DFT results

## gas-phase ligand exchange MoO2(acac)2 + SiH2I2 → MoO2(acac)I + SiH2IOC(CH3)(CHC(CH3)(O)), acac: acetylacetonate
ωB97M-V//ωB97X-D3(BJ) results
Eckart transmission coefficient for the highest-energy transition state at 100 °C: 1
Eckart transmission coefficient for the highest-energy transition state at 200 °C: 1
Eckart transmission coefficient for the highest-energy transition state at 300 °C: 1
Eckart transmission coefficient for the highest-energy transition state at 400 °C: 1

## gas-phase reaction of ZrCl₄ with (CH₃)₂NNH₂ to form Zr(CH₃N(CH₃)NH)Cl₃ by proton transfer and HCl elimination
ωB97M-V//ωB97X-D3(BJ) results
Eckart transmission coefficient for the highest-energy transition state at 100 °C: 1
Eckart transmission coefficient for the highest-energy transition state at 200 °C: 1
Eckart transmission coefficient for the highest-energy transition state at 300 °C: 1
Eckart transmission coefficient for the highest-energy transition state at 400 °C: 1

## gas-phase protolysis MnCp2 + CH3OH → Mn(CH3O)Cp + CpH
ωB97M-V//ωB97X-D3(BJ) results
Eckart transmission coefficient for the highest-energy transition state at 100 °C: 1
Eckart transmission coefficient for the highest-energy transition state at 200 °C: 1
Eckart transmission coefficient for the highest-energy transition state at 300 °C: 1
Eckart transmission coefficient for the highest-energy transition state at 400 °C: 1

## Mo(CH₂CHCHCH₂)₂ + N₂O → MoO(CH₂CHCHCH₂)₂ + N₂ (O transfer, gas phase)
ωB97M-V//ωB97X-D3(BJ) results
Eckart tunneling correction factor at 100 °C for the highest transition state on the triplet path: 1
Eckart tunneling correction factor at 200 °C for the highest transition state on the triplet path: 1
Eckart tunneling correction factor at 300 °C for the highest transition state on the triplet path: 1
Eckart tunneling correction factor at 400 °C for the highest transition state on the triplet path: 1

## gas-phase protolysis Hf(N(CH3)2)3Cp + HCOOH → Hf(N(CH3)2)3(HCOO) + CpH
ωB97M-V//ωB97X-D3(BJ) results
Eckart transmission coefficient for the highest-energy transition state at 100 °C: 3.2
Eckart transmission coefficient for the highest-energy transition state at 200 °C: 2
Eckart transmission coefficient for the highest-energy transition state at 300 °C: 1.6
Eckart transmission coefficient for the highest-energy transition state at 400 °C: 1.4

## the gas-phase protolysis Hf(N(CH3)2)3Cp + N2H4 → Hf(N(CH3)2)2(NH2NH)Cp + HN(CH3)2
ωB97M-V//ωB97X-D3(BJ) results
Eckart transmission coefficient for the highest-energy transition state at 100 °C: 1.8
Eckart transmission coefficient for the highest-energy transition state at 200 °C: 1.5
Eckart transmission coefficient for the highest-energy transition state at 300 °C: 1.3
Eckart transmission coefficient for the highest-energy transition state at 400 °C: 1.2

## gas-phase insertion Ti(CH3)2Cp2 + SiF2 → Ti(SiF2CH3)(CH3)Cp2
ωB97M-V//ωB97X-D3(BJ) results
Eckart transmission coefficient for the highest-energy transition state at 100 °C: 1
Eckart transmission coefficient for the highest-energy transition state at 200 °C: 1
Eckart transmission coefficient for the highest-energy transition state at 300 °C: 1
Eckart transmission coefficient for the highest-energy transition state at 400 °C: 1

## gas-phase silylation Ti(CH3)2Cp2 + Si2H6 → Ti(SiH3)(CH3)Cp2 + SiH3CH3
ωB97M-V//ωB97X-D3(BJ) results
Eckart transmission coefficient for the highest-energy transition state at 100 °C: 1
Eckart transmission coefficient for the highest-energy transition state at 200 °C: 1
Eckart transmission coefficient for the highest-energy transition state at 300 °C: 1
Eckart transmission coefficient for the highest-energy transition state at 400 °C: 1

## gas-phase ligand exchange between TaI₅ and SiCl₄ to form TaClI₄ and SiCl₃I
ωB97M-V//ωB97X-D3(BJ) results
Eckart transmission coefficient for the highest-energy transition state at 100 °C: 1
Eckart transmission coefficient for the highest-energy transition state at 200 °C: 1
Eckart transmission coefficient for the highest-energy transition state at 300 °C: 1
Eckart transmission coefficient for the highest-energy transition state at 400 °C: 1

## gas-phase reaction Pt(CH₃)₂(cod) + SiCl₄ → Pt(CH₃)Cl(cod) + SiCl₃CH₃, cod: 1,5-cyclooctadiene
ωB97M-V//ωB97X-D3(BJ) results
Eckart transmission coefficient for the highest-energy transition state at 100 °C: 1
Eckart transmission coefficient for the highest-energy transition state at 200 °C: 1
Eckart transmission coefficient for the highest-energy transition state at 300 °C: 1
Eckart transmission coefficient for the highest-energy transition state at 400 °C: 1

## the gas-phase ligand exchange MoOCl4 + Al(N(CH3)2)3 → MoO(N(CH3)2)Cl3 + Al(N(CH3)2)2Cl
ωB97M-V//ωB97X-D3(BJ) (ωB97X-V for some structures) results
Eckart transmission coefficient for the highest-energy transition state at 100 °C: 1
Eckart transmission coefficient for the highest-energy transition state at 200 °C: 1
Eckart transmission coefficient for the highest-energy transition state at 300 °C: 1
Eckart transmission coefficient for the highest-energy transition state at 400 °C: 1

## gas-phase conversion of WH₂(CH₃)₄ to WH₃(CH₃)₃ via protonolysis by H₂ with release of CH₄
ωB97M-V//ωB97X-D3(BJ) results
Eckart transmission coefficient for the highest-energy transition state at 100 °C: 1.8
Eckart transmission coefficient for the highest-energy transition state at 200 °C: 1.4
Eckart transmission coefficient for the highest-energy transition state at 300 °C: 1.3
Eckart transmission coefficient for the highest-energy transition state at 400 °C: 1.2

## gas-phase ligand exchange between MoOF₄ and SiCl₄ to form MoOClF₃ and SiCl₃F
ωB97M-V//ωB97X-D3(BJ) results
Eckart transmission coefficient for the highest-energy transition state at 100 °C: 1
Eckart transmission coefficient for the highest-energy transition state at 200 °C: 1
Eckart transmission coefficient for the highest-energy transition state at 300 °C: 1
Eckart transmission coefficient for the highest-energy transition state at 400 °C: 1

## the gas-phase protolysis Hf(CH3O)4 + HI → Hf(CH3O)3I + CH3OH
ωB97M-V//ωB97X-D3(BJ) results
Eckart transmission coefficient for the highest-energy transition state at 100 °C: 1
Eckart transmission coefficient for the highest-energy transition state at 200 °C: 1
Eckart transmission coefficient for the highest-energy transition state at 300 °C: 1
Eckart transmission coefficient for the highest-energy transition state at 400 °C: 1

## gas-phase ligand exchange between Ta(CH₃)₃Cl₂ and SiCl(CH₃)₃ to form Ta(CH₃)₂Cl₃ and Si(CH₃)₄
ωB97M-V//ωB97X-D3(BJ) results
Eckart transmission coefficient for the highest-energy transition state at 100 °C: 1
Eckart transmission coefficient for the highest-energy transition state at 200 °C: 1
Eckart transmission coefficient for the highest-energy transition state at 300 °C: 1
Eckart transmission coefficient for the highest-energy transition state at 400 °C: 1